First-principles data

## gas-phase dissociative ionization e⁻ + GeMe3(dmae) → GeMe3⁺ + dmae + 2 e⁻, dmae: 2-dimethylaminoethoxo
r2SCAN-D4//ωB97X-D3(BJ) results
remark: not checked against measurements
0 K thermochemical limit for the reaction: 9.92 eV

## the gas-phase dissociative electron attachment e⁻ + NbF2 → NbF + F⁻
r2SCAN-D4//ωB97X-D3(BJ) results
remark: not checked against measurements
0 K thermochemical limit for the reaction: 3.29 eV

## PbF₃ + F⁺ + 2e⁻ channel in the electron ionization of gas-phase PbF₄
CCSD(T)//ωB97X-D3(BJ) results
remark: not checked against measurements
0 K thermochemical limit for the reaction: 20.53 eV

## the gas-phase dissociative ionization e⁻ + Si(NMe2)3 → Si(NMe2)2⁺ + NMe2 + 2 e⁻
r2SCAN-D4//ωB97X-D3(BJ) results
remark: not checked against measurements
0 K thermochemical limit for the reaction: 9.26 eV